First-principles data

According to r²SCAN+U, Rb2CoPdCl6 (R-3m) has a site-projected magnetic moment of Co of 2.54 μB, a site-projected magnetic moment of Pd of -1.17 μB and a site-projected magnetic moment of Cl of -0.06 μB.
At the r²SCAN level, Ti5Co3 (P6_3/mcm) shows a site-projected magnetic moment of Co of -0.22 μB.
According to r²SCAN+rVV10, Rb2UPuSe6 (Fm-3m) has a site-projected magnetic moment of U of 0.35 μB, a site-projected magnetic moment of Pu of 4.22 μB and a site-projected magnetic moment of Se of -0.11 μB.
At the r²SCAN level, Hf2Co3Ni (R-3m) shows a site-projected magnetic moment of Hf of -0.24 μB, a site-projected magnetic moment of Co of 1.48 μB and a site-projected magnetic moment of Ni of -0.08 μB.
At the r²SCAN level, Na2YbMoO4(PO4) (Ibca) shows a site-projected magnetic moment of Yb of 0.95 μB.
At the r²SCAN+U level, MnP4O12 (P2_1) shows a site-projected magnetic moment of Mn of 2.56 μB.
At the r²SCAN level, SrRh2Cu4 (I4/mmm) shows a site-projected magnetic moment of Rh of 0.57 μB.
At the r²SCAN+rVV10 level, Rb3Ac3PuS8 (R-3m) shows a site-projected magnetic moment of Pu of 4.02 μB.
At the r²SCAN level, Li3Pu3TaS8 (R-3m) shows a site-projected magnetic moment of Pu of 4.78 μB and a site-projected magnetic moment of Ta of 0.39 μB.
According to r²SCAN, YPa2O6 (Immm) has a site-projected magnetic moment of Pa of 0.39 μB.
According to r²SCAN+U, Na2FeTeO6 (R3) has a site-projected magnetic moment of Fe of 3.41 μB.
According to r²SCAN, ZrNi3Si2 (P6/mmm) has a site-projected magnetic moment of Zr of 0.34 μB and a site-projected magnetic moment of Ni of 0.39 μB.